Calculated properties

r2SCAN-D4/SMD//B3LYP-D4 run on the aqueous cleavage of the Si-N bond of Si(NHSiH3)2(NH2)-NH2 (a cluster model of silicon nitride) by H2PO4⁻, 3 further explicit waters, etchant at 1 mol/L, associative path (remark: this method missed its lab check) finished: TS3 free energy vs. free reactants (Si-N bond rupture, 25 °C) = -9.7 kJ mol⁻¹, Gibbs free energy of the product complex relative to the separated reactants at 25 °C = -61.5 kJ mol⁻¹